DFT results

At the HSE06 (partly with r2SCAN force constants) + T-matrix and Boltzmann transport level, V on Zn's site in ZnInGaO4 [R3m] (ordered model, charge +1, 2 unpaired electrons, no free-carrier scattering, averaged over directions) (remark: the same calculation in r2SCAN missed its lab check on dopants that give free carriers; the defect's scattering is probably a little low; leaves out scattering by the defect's spin or reorientation; the real, disordered material conducts heat much less well) shows a lattice contribution to the thermal conductivity at 300 K with 1 × 10¹⁷ defects per cm³ of 24.6 W/m·K, a phonon thermal conductivity at 300 K and a defect density of 1 × 10¹⁸ cm⁻³ of 24.6 W/m·K, a lattice thermal conductivity at 300 K for a defect concentration of 1 × 10¹⁹ cm⁻³ of 24.5 W/m·K, a lattice contribution to the thermal conductivity at 300 K with 1 × 10²⁰ defects per cm³ of 23.4 W/m·K and a kL (300 K, defect conc. 1e21 cm⁻³) of 18.5 W/m·K. At the hybrid DFT (HSE06) level, the complex formed by Al-site Si and Al-site Mg in θ-aluminium oxide (charge -1, spin 1/2, on the Al site with 4 O at a mean 1.77 Å and the Al site with 6 O at a mean 1.93 Å, about C1 symmetry, nucleus: Al with 4 O at 1.77 to 1.82 Å, 2.56 Å from the atom with the most spin) (remark: this charge is never the stable one) shows a ²⁷Al quadrupolar coupling constant of 5.40 MHz, an asymmetry parameter of the electric-field-gradient (EFG) tensor of 0.63, a N↑ − N↓ in the atom's Voronoi cell of 0.160 electrons, a local s-channel spin population (PAW-sphere projection) of 0.014 electrons, a Np↑ − Np↓ in the atom's PAW sphere of 0.028 electrons and a d-orbital spin population in the atom's PAW sphere of 0.017 electrons. At the HSE06 ΔSCF on r2SCAN geometries level, Cd on In's site next to S on P's site in zinc-blende InP [F-43m] (charge 0, atom: S with 3 In at 2.60 Å and 1 Cd at 2.70 Å, part of the defect) (remark: such values missed their lab check, which had only other elements; one k-point can split like atoms by about 0.3 eV) shows a ΔEB(S 2p) relative to S_P (q = +1) of -0.43 eV. At the PBE0-D3(BJ)//ωB97X-D3(BJ) level, the gas-phase dissociative electron attachment e⁻ + Hf(NHtBu)(OMe)3 → Hf(OMe)3⁻ + NHtBu (remark: not checked against measurements) shows a thermodynamic threshold (T = 0 K) of 3.87 eV.